Computed values

tetragonal In₄GeS₃ in No. 139; r²SCAN; E_f: -0.45 eV atom⁻¹
YPdAs in F-43m, on the lattice of YPdSb; EV93; calculated energy gap: 0.00 eV